With RPBE, we obtain for Eu₂O₆S (space group No. 15) a spin moment of Eu of 6.08 μB and a spin moment of O of 0.27 μB.